DFT results

Q: What does hybrid DFT (HSE06) give for orthorhombic AgIrCaBaN in Imma ((001) biaxial strain, ε = -0.5%)?
A: The computed band gap is 0.00 eV.

Q: What does r2SCAN+rVV10 give for 3R graphite (C) (+2% strain along the [11-20] axis, no transverse cell relaxation)?
A: The energy relative to the unstrained cell is 11.63 meV/atom and the uniaxial stress, positive in tension is 20.96 GPa.

Q: What does hybrid DFT (HSE06) give for monoclinic CdZnHgMgTe4 in Cm ((010) biaxial strain, ε = -1%)?
A: The longest distance from Cd to its first shell of neighbours is 2.825 Å and the strain normal to the (010) plane is 0.949 %.

Task: estimate the hybrid DFT (HSE06) result for tetragonal Na2SCl4IBr in I4.
Answer: computed band gap 2.78 eV

Q: What does PET-OMAD-S (machine-learned potential) give for FeAsS in P21/c (at 4.5 GPa)?
A: The shear modulus (Hill average) is 117.7 GPa, the Young's modulus (Hill average) is 286.7 GPa, the Poisson's ratio (Hill average) is 0.218, the longitudinal speed of sound in a polycrystal is 6.995 km/s, the transverse speed of sound in a polycrystal is 4.201 km/s and the elastic Debye temperature is 580.8 K.

Q: What does hybrid DFT (HSE06) give for tetragonal InNaI4 in I-4?
A: The computed band gap is 3.74 eV.

Task: estimate the hybrid DFT (HSE06) result for monoclinic K2CN2 in C2/m.
Answer: formation energy -0.50 eV/atom

Q: What does hybrid DFT (HSE06) give for hexagonal AlZn2Sc3Mg3 in P-62m (constrained to the Mg3Y3Zn2Al lattice)?
A: The computed band gap is 0.00 eV.